Simulation summary

Task: estimate the HSE06 + SOC result for PbS (Cmcm).
Answer: undoped Seebeck coefficient (600 K) -15 μV/K

Q: What does r²SCAN + SOC give for Fe8MoHf3 (R3m)?
A: The magnetic anisotropy constant is -0.47 MJ/m³ and the magnetic anisotropy energy is -0.062 meV per magnetic atom.

Task: estimate the r²SCAN + SOC result for Al2GaNi9 (P4/mmm).
Answer: magnetic anisotropy constant -0.0030 MJ/m³

Q: What does r²SCAN+rVV10 give for trigonal SiO2(10-10) with a hexagonal GaN(10-10) overlayer?
A: The work of separation is 2.16 J/m² and the interface dipole is -0.64 eV.

Q: What does r2SCAN give for InPdTm (P-62m)?
A: The colour CIELAB (a*) is 1.

Q: What does r²SCAN + SOC give for NaCa3RuO6 (R-3c)?
A: The orbital moments (spins along c, Ru) is -0.013 μB and the orbital moments (spins along a, Ru) is -0.010 μB.

Q: What does r²SCAN+rVV10 give for the 197Au nuclear gamma resonance (NGR) spectrum of AuYS2 (P63/mmc)?
A: The quadrupole splitting (Au) is -5.14 mm/s, the field gradient Vzz (Au) is -48.5 ×10²¹ V/m² and the field gradient's asymmetry (Au) is 0.00.

Q: What does r2SCAN give for Ir2CaB2 (Fddd)?
A: The quadrupole coupling size (Ir) is 668 MHz and the highest NQR line (Ir) is 335 MHz.

Task: estimate the r²SCAN+rVV10 result for SrY6OsBr12 (R-3).
Answer: field gradient Vzz (Os) 23.1 ×10²¹ V/m², field gradient's asymmetry (Os) 0.00, quadrupole coupling size (Os) 481 MHz and highest NQR line (Os) 240 MHz

Q: What does r2SCAN give for U2N2Te (I4/mmm)?
A: The electrons per atom (filled shells, Te 5s) is 1.6, the band centre from the Fermi level (filled shells, Te 5s) is -11.50 eV, the electrons per atom (filled shells, Te 5p) is 4.3 and the band centre from the Fermi level (filled shells, Te 5p) is -3.04 eV.

Task: estimate the r2SCAN result for BaGe3 (P63/mmc).
Answer: daylight through a 10 nm film 26 %

Task: estimate the r²SCAN+rVV10 result for SrSbTe2F (P4/nmm).
Answer: field gradient Vzz (Sb) -6.54 ×10²¹ V/m² and field gradient's asymmetry (Sb) 0.00

Q: What does r²SCAN + SOC give for free carriers (electrons) in Mo2TiSe4S2 (P3m1) (remark: The undoped crystal's own electrons and holes change the coefficient by 10 μV/K or more up to 10²¹ per cm³ at 300 K, up to 10²¹ at 600 K and up to 10²¹ at 900 K, and the second set's often at heavier doping and lower temperature too. Those values, of which some even have their sign reversed, hang on the overlap, and on giving electrons and holes the same relaxation time. r2SCAN can close a real gap. HSE06 gives these bands a gap of 0.05 eV)?
A: The Seebeck coefficient at 600 K (doping 1e+18 per cm³) is 3 μV/K, the Seebeck coefficient at 600 K (doping 1e+19 per cm³) is 2 μV/K and the Seebeck coefficient at 600 K (doping 1e+20 per cm³) is -9 μV/K.

Q: What does r2SCAN give for CeIr2Si2 (I4/mmm)?
A: The field gradient Vzz (Ir) is -7.17 ×10²¹ V/m², the field gradient's asymmetry (Ir) is 0.03, the quadrupole coupling size (Ir) is 141 MHz and the highest NQR line (Ir) is 70.8 MHz.

Task: estimate the r2SCAN result for ZnCu2GeTe2S2 (Fmm2).
Answer: rms displacement along one axis at 298 K (Cu) 0.126 Å, rms displacement along one axis at 298 K (Zn) 0.119 Å, rms displacement along one axis at 298 K (Ge) 0.093 Å, rms displacement along one axis at 298 K (Te) 0.098 Å and rms displacement along one axis at 298 K (S) 0.098 Å

Q: What does r2SCAN give for ZnAuNb4C2 (P-6m2)?
A: The field gradient Vzz (Au) is -38.0 ×10²¹ V/m², the field gradient's asymmetry (Au) is 0.00, the quadrupole coupling size (Au) is 503 MHz and the highest NQR line (Au) is 251 MHz.